DFT results

* OH-terminated amorphous SiO₂ (4.1 OH nm⁻²), reaction [C7H5O2]* + MoO2Cl2 → Cl* + [C7H5O2]MoO2Cl at a full inhibitor layer of benzoic acid (bound by PhCOOH + OH* → C7H5O2* + H2O; 3.4 per nm²), 1.45 nm² supercell: r²SCAN+rVV10 (remark: not checked against measurements; one patch of a glass that a learned potential made; the slab has a lower form) overall energy change of reaction from isolated reactants to isolated products 0.66 eV
* Ge(100)-(2×1), with one H on each dimer atom, reaction Si2H6 → SiH2(SiH3)* + H*, 1.28 nm² cell: r²SCAN+rVV10 (remark: not checked against measurements) ΔE, separated reactants → adsorbed products -0.30 eV